[r²SCAN] Ta2ScGdB6 in Pmc21: maximum local magnetic moment = 7.03 μ_B, magnetization = 0.00 T, abs(P(EF)) = 0.0 %, energy of the lowest non-ferromagnetic order relative to the ferromagnetic state = -1 meV per magnetic atom
[r2SCAN+U] V7Cs3O16 in R3m: maximum local magnetic moment = 1.26 μ_B, magnetization = 0.14 T, energy of the lowest non-ferromagnetic order relative to the ferromagnetic state = 8 meV per magnetic atom
[r²SCAN] VTiLa2O6 in R-3: maximum local magnetic moment = 1.86 μ_B, magnetization = 0.00 T, energy of the lowest non-ferromagnetic order relative to the ferromagnetic state = -41.3 meV per magnetic atom
[GGA-PBE] Ba2PdMoO6 in Fm-3m: maximum local magnetic moment = 1.02 μ_B, magnetization = 0.00 T, energy of the lowest non-ferromagnetic order relative to the ferromagnetic state = -149.2 meV per magnetic atom
[r²SCAN] Mn2Co2OS3 in C2: maximum local magnetic moment = 3.76 μ_B, magnetization = 0.34 T, energy of the lowest non-ferromagnetic order relative to the ferromagnetic state = -260.1 meV per magnetic atom
[r2SCAN+U] VMoO3F in Amm2: maximum local magnetic moment = 1.44 μ_B, magnetization = 0.69 T, abs(P(EF)) = 100 %, energy of the lowest non-ferromagnetic order relative to the ferromagnetic state = 55 meV per magnetic atom
[r2SCAN+U] Ruddlesden–Popper V2Sr3O7 in I4/mmm: maximum local magnetic moment = 0.75 μ_B, magnetization = 0.00 T, energy of the lowest non-ferromagnetic order relative to the ferromagnetic state = -35 meV per magnetic atom
[GGA-PBE] EuMg2 in P63/mmc: maximum local magnetic moment = 6.94 μ_B, magnetization = 0.00 T, abs(P(EF)) = 0.0 %, energy of the lowest non-ferromagnetic order relative to the ferromagnetic state = -1 meV per magnetic atom
[r²SCAN] MnSe in P4/nmm: maximum local magnetic moment = 4.11 μ_B, magnetization = 0.00 T, energy of the lowest non-ferromagnetic order relative to the ferromagnetic state = -352.6 meV per magnetic atom
[r²SCAN] Cu2Ni5Y12 in Imm2: maximum local magnetic moment = 0.12 μ_B, magnetization = 0.06 T, abs(P(EF)) = 20 %, energy of the lowest non-ferromagnetic order relative to the ferromagnetic state = 12 meV per magnetic atom
[r²SCAN] MgScB in P63/mmc: maximum local magnetic moment = 0.13 μ_B, magnetization = 0.08 T, abs(P(EF)) = 3 %, energy of the lowest non-ferromagnetic order relative to the ferromagnetic state = 4 meV per magnetic atom
[HSE] CuMnF4 in C2/m: maximum local magnetic moment = 4.24 μ_B, magnetization = 0.62 T, energy of the lowest non-ferromagnetic order relative to the ferromagnetic state = 8 meV per magnetic atom